Q: What does r2SCAN meta-GGA give for Hf3Zn3C in Fd-3m?
A: The heat of formation is -0.54 eV/atom.